Mn4Bi3 [C2/m] / PBEsol / volume 19.6 Å³ per atom